compound & space group & case & method & remark & result \\
\hline
MoO₂Br₂ + Al(C₂H₅)₃ → MoO₂(C₂H₅)Br + Al(C₂H₅)₂Br (gas-phase ligand exchange) & - & - & ωB97X-D3(BJ) & - & Mo-C distance (new bond in the first product) 2.09 Å; Mo-C Mayer bond order (new bond in the first product) 1.03; Hirshfeld charge on the Mo in the first product 0.85 e; Al-Br distance (new bond in the second product) 2.27 Å; Al-Br Mayer bond order (new bond in the second product) 1.12; Hirshfeld charge on the Al in the second product 0.54 e \\
HfO₂ & Pca2₁ & interstitial vanadium diffusion, path: the lowest for long-range travel along one line, charge +2 & HSE06 hybrid DFT & depends on the cell's size; not checked against measurements & migration barrier 3.13 eV; migration volume (positive if pressure raises the barrier) -3.6 Å³ \\
aqueous cleavage of the Sn-O bond of Sn(OH)3-OIn(OH)2(H2O) (a cluster model of an oxide of In, Ga, Zn or Sn, such as IGZO or ITO) by F⁻ & - & 3 extra explicit H2O, [etchant] = 1 M, incoming ligand coordinates to the metal first & ωB97M-V/SMD//B3LYP-D4 & this method missed its lab check; the metal has fewer neighbors than in many solids, so may react far more easily than its film; the metal may hold too few waters; ωB97M-V's barriers on metals are below measured ones; forms with a further bridge, which can be much lower, were left out & Gibbs energy barrier at 25 °C (largest rise from the reactants or any minimum reached first) 41.0 kJ/mol; log10 of the Eyring rate per bond in s⁻¹ (25 °C, 1 mol/L of etchant) 5.6 \\
magnesium-doped HfO₂ in the polar Pca2_1 phase, Mg on 3.12% of cation sites with compensating V_O on 1.56% of O sites & - & zero external stress, one special quasi-random Hf₃₁MgO₆₃ cell, domain-wall-free switching with interchange of the spacer and polar layers & r2SCAN meta-GGA & not checked against measurements; another path to the same state is lower & switching barrier 73.8 meV per formula unit \\
Co(0001)-mediated cleavage of adsorbed cyclo[CH(O)CHCHCHCH] into surface-bound C5H5 and O fragments & - & - & r²SCAN+rVV10//rev-vdW-DF2 & the same calculation in rev-vdW-DF2 missed its lab check & activation barrier from the adsorbed reactant 0.80 eV \\
monoclinic ZrO₂ & P2₁/c & substitutional Os on the Zr site (Os_Zr), net magnetization 1 μB (q = -3), 0 μB (q = -4), metastable geometry for q = -4 & HISS & one charge is never the lowest (negative U); it has rearranged away from the named sites & mass-weighted displacement ΔQ between the charge states (-3/-4) 1.71 amu^½ Å; largest displacement of an atom between the charge states (-3/-4) 0.10 Å \\
rutile SnO2 & P42/mnm & Si on Sn's site & r2SCAN meta-GGA & - & unpaired electrons (charge +1) 1; unpaired electrons (charge 0) 0.0 \\
the reaction Co(CO)(NO)* → Co(NO)* + CO* on Co/Si-terminated CoSi(100) & - & - & harmonic transition-state theory on RPBE//rev-vdW-DF2 & - & log10 of the forward rate constant in s⁻¹ (200 °C) 10.2; log10 of the forward rate constant in s⁻¹ (300 °C) 10.8; log10 of the forward rate constant in s⁻¹ (400 °C) 11.2; log10 of the backward rate constant in s⁻¹ (300 °C, per site at unit coverages) 11.5 \\